Computed values

r²SCAN predicts that an O atom (bonded to 1 In, 1 Ga and 1 Zn at 1.86 to 2.05 Å) in amorphous InGaZnO4 of low density (4.75 g/cm³) (defect-free, quenched sample 2) (remark: such values missed their lab check; a learned potential made the glass) has a C_Q(¹⁷O) of 4.64 MHz and an EFG tensor asymmetry of 0.66.